DFT results

Formula; System; Theory; Remark; Result
amorphous Ga-Zn oxide (Ga:Zn = 2:1); "Ga atom (bonded to 5 O; 3.61 Å from the defect) at an O vacancy (charge 0; the missing O was bonded to 3 Ga; nearest metals Ga at 1.4 Å, Ga at 1.5 Å, Ga at 2.8 Å, Ga at 3.4 Å and Ga at 3.6 Å)"; HSE06 on r2SCAN geometries; "such values missed their lab check; a learned potential made the glass; includes a lasting rearrangement of the glass"; quadrupole coupling C_Q of ⁷¹Ga -16.0 MHz
amorphous ternary oxide containing indium and gallium in a mole ratio of 3 to 1; "Ga atom (bonded to 5 O; to 6 O without the defect; 2.11 Å from the defect) at an O vacancy holding one H (charge +1; as H on metal; the missing O was bonded to 3 In and 1 Ga; nearest metals In at 2.0 Å, In at 2.1 Å, Ga at 2.1 Å, In at 2.7 Å and Ga at 3.7 Å)"; r2SCAN meta-GGA; "such values missed their lab check; a learned potential made the glass"; "quadrupole coupling C_Q of ⁷¹Ga 13.9 MHz; field-gradient asymmetry η 0.87"
amorphous ternary oxide containing gallium and zinc in a mole ratio of 5 to 1; "Ga atom (bonded to 4 O; 2.46 Å from the defect) at interstitial H (charge -1; as a hydroxyl; nearest metals Ga at 2.5 Å, Ga at 2.8 Å, Ga at 2.8 Å, Ga at 2.8 Å and Zn at 3.2 Å)"; HSE06 on r2SCAN geometries; "such values missed their lab check; a learned potential made the glass; metals trap two of the electrons"; quadrupole coupling C_Q of ⁷¹Ga -23.3 MHz
amorphous InGaZnO4 cooled from the melt at 3 K/ps; "Ga atom (bonded to 4 O; 3.22 Å from the defect) at interstitial H (charge -1; as H on metal; nearest metals Zn at 1.6 Å, Ga at 1.7 Å, Zn at 3.0 Å, Ga at 3.2 Å and In at 3.3 Å)"; LAK on r2SCAN geometries; "such values missed their lab check; a learned potential made the glass; usually not the lowest form at this charge"; quadrupole coupling C_Q of ⁷¹Ga -19.6 MHz
am-Ga2O3; "Ga atom (bonded to 5 O; 3.30 Å from the defect) at an O vacancy holding two H (charge 0; as two H on metals; the missing O was bonded to 3 Ga; nearest metals Ga at 1.8 Å, Ga at 1.9 Å, Ga at 2.0 Å, Ga at 2.8 Å and Ga at 3.2 Å)"; LAK on r2SCAN geometries; "such values missed their lab check; a learned potential made the glass"; quadrupole coupling C_Q of ⁷¹Ga -11.6 MHz
amorphous ternary oxide containing gallium and zinc in a mole ratio of 1 to 2; Ga atom (bonded to 4 O at 1.82 to 1.95 Å), pristine structure from quench run 6; r2SCAN with semicore states; "such values missed their lab check; a learned potential made the glass"; quadrupole coupling C_Q of ⁷¹Ga 24.0 MHz
amorphous ternary oxide containing gallium and zinc in a mole ratio of 1 to 1; "Ga atom (bonded to 4 O; 3.81 Å from the defect) at an O vacancy holding one H (charge -1; as H on metal; the missing O was bonded to 1 Ga and 3 Zn; nearest metals Zn at 1.7 Å, Ga at 1.7 Å, Zn at 1.8 Å, Zn at 2.1 Å and Zn at 3.7 Å)"; HSE06 on r2SCAN geometries; "such values missed their lab check; a learned potential made the glass; it may ionize in a larger cell; metals trap two of the electrons"; quadrupole coupling C_Q of ⁷¹Ga -11.7 MHz
a-InGaZnO (In:Ga:Zn = 1:4:1); "Ga atom (bonded to 4 O; 3.24 Å from the defect) at interstitial H (charge -1; as H on metal; nearest metals Ga at 1.6 Å, Zn at 1.8 Å, Ga at 2.8 Å, Ga at 2.9 Å and In at 3.1 Å)"; LAK on r2SCAN geometries; "such values missed their lab check; a learned potential made the glass; usually not the lowest form at this charge; includes a lasting rearrangement of the glass; the sign means little, as η is near 1"; quadrupole coupling C_Q of ⁷¹Ga 12.8 MHz
a-InGaZnO (In:Ga:Zn = 2:3:1); "Ga atom (bonded to 4 O; 2.49 Å from the defect) at interstitial H (charge -1; as a hydroxyl; nearest metals Ga at 2.4 Å, Ga at 2.5 Å, In at 2.6 Å, Ga at 2.8 Å and In at 3.2 Å)"; LAK on r2SCAN geometries; "such values missed their lab check; a learned potential made the glass; the structure isn't a minimum in HSE06; metals trap two of the electrons, and in HSE06 such forms are almost never as stable as charge +1"; quadrupole coupling C_Q of ⁷¹Ga 24.0 MHz
amorphous In-Ga-Zn oxide (In:Ga:Zn = 1:3:2); "Ga atom (bonded to 4 O; 3.63 Å from the defect) at an O vacancy (charge 0; the missing O was bonded to 1 In and 2 Zn; nearest metals Zn at 1.8 Å, In at 1.8 Å, Zn at 1.8 Å, In at 3.4 Å and In at 3.4 Å)"; HSE06 on r2SCAN geometries; "such values missed their lab check; a learned potential made the glass"; quadrupole coupling C_Q of ⁷¹Ga 20.1 MHz
amorphous In-Ga-Zn oxide (In:Ga:Zn = 1:2:1); "Ga atom (bonded to 5 O; to 4 O without the defect; 3.10 Å from the defect) at interstitial H (charge -1; as a hydroxyl; nearest metals In at 2.7 Å, In at 2.9 Å, Ga at 3.1 Å, Ga at 3.2 Å and In at 3.2 Å)"; HSE06 on r2SCAN geometries; "such values missed their lab check; a learned potential made the glass; metals trap two of the electrons, and in HSE06 such forms are almost never as stable as charge +1; includes a lasting rearrangement of the glass"; quadrupole coupling C_Q of ⁷¹Ga 19.7 MHz
amorphous In-Ga oxide (In:Ga = 1:2); "Ga atom (bonded to 4 O; 3.54 Å from the defect) at an O vacancy with one H 4.3 Å away (charge +1; as H on metal; the missing O was bonded to 1 In and 2 Ga; the metals nearest to the vacant site are Ga at 1.9 Å, In at 2.0 Å, Ga at 2.3 Å, In at 2.9 Å and Ga at 3.5 Å)"; r2SCAN meta-GGA; "such values missed their lab check; a learned potential made the glass"; "quadrupole coupling C_Q of ⁷¹Ga 12.6 MHz; field-gradient asymmetry η 0.82"